Simulation summary

According to PBEsol, CdHgMgS4Zn (space group I-4, No. 82) has a bulk modulus B of 64 GPa.
At the GW (G0W0@r²SCAN) level, AsFO (space group Pna21, No. 33) shows a theoretical widest DOS gap near the Fermi level EF of 6.772 eV and a theoretical E_gap (HOMO-LUMO) of 6.772 eV.
At the HSE06+D3(BJ) level, Zr2VSe6 (space group C2/m) (remark: doubtful: the cells may be in different spin or electronic states, so their differences needn't come from the stated change) shows a density of states within about 0.4 eV of the Fermi energy of 0.105 states/eV per atom, a spin polarisation near the Fermi level of 51.74 % and a max. atomic spin moment ms of 1.183 Bohr magnetons.
At the LAK level, RuTiV2 (space group F-43m, No. 216) shows a density of states within about 0.4 eV of the Fermi energy of 1.134 states/eV per atom.